Computed values

With a study of an altermagnet's splitting in HSE06 (with r²SCAN+U's k-mesh correction), we obtain for MgMnCl4 in Fdd2 an average altermagnetic spin splitting (HSE06) of 0.078 eV. With a test of r²SCAN's magnetic order (no splitting calculated), we obtain for CrThSe3 in Pnma an average altermagnetic spin splitting (HSE06) of 0.000 eV. With a study of an altermagnet's splitting in HSE06 (with r²SCAN's k-mesh correction), we obtain for cobalt trifluoride (CoF3) in C222_1 an average altermagnetic spin splitting (HSE06) of 0.045 eV. Calculations on Sr2MnO2(BO3) in Ima2 with a study of an altermagnet's splitting in HSE06 (with r²SCAN+U's k-mesh correction) yield an average altermagnetic spin splitting (HSE06) of 0.010 eV. Calculations on K4TiMn2Sb4 in I-42m with a study of an altermagnet's splitting in HSE06 (with r²SCAN+rVV10's k-mesh correction) (remark: from a coarse k-mesh) yield an average altermagnetic spin splitting (HSE06) of 0.266 eV. With a test of r²SCAN's magnetic order (no splitting calculated), we obtain for Ba2CuWO6 in C2/c an average altermagnetic spin splitting (HSE06) of 0.000 eV. Calculations on MgFe3O2(PO4)2 in C2 with a study of an altermagnet's splitting in HSE06 (with r²SCAN+U's k-mesh correction) (remark: from a coarse k-mesh) yield an average altermagnetic spin splitting (HSE06) of 0.307 eV. With a study of an altermagnet's splitting in HSE06 (with r²SCAN+U's k-mesh correction), we obtain for FeBrF2 in C2221 (remark: from a coarse k-mesh) an average altermagnetic spin splitting (HSE06) of 0.049 eV. Calculations on manganese(II) oxide (MnO) in P4_2/mnm with a test of r²SCAN's magnetic order (no splitting calculated) yield an average altermagnetic spin splitting (HSE06) of 0.000 eV. Calculations on manganese(II) fluoride (MnF2) in Pbcn with a study of an altermagnet's splitting in HSE06 (with r²SCAN+rVV10's k-mesh correction) (remark: from a coarse k-mesh) yield an average altermagnetic spin splitting (HSE06) of 0.030 eV. With a test of r²SCAN+U's magnetic order (no splitting calculated), we obtain for LiFeSiO4 in Pc an average altermagnetic spin splitting (HSE06) of 0.000 eV. With a test of r²SCAN's magnetic order (no splitting calculated), we obtain for KVP2S7 in C2 an average altermagnetic spin splitting (HSE06) of 0.000 eV.